Calculations on Ba substituting for La in La2BiS (R-3m) (1 in 14) with DFT-HSE06 yield a substitution energy of 0.5 eV.

With r2SCAN+SOC, we obtain for Pt on the Y site (Pt_Y) in CrB-type yttrium monosilicide (6.25% Pt) a N(E) within ~0.4 eV of E_F of 0.490 states/eV per atom.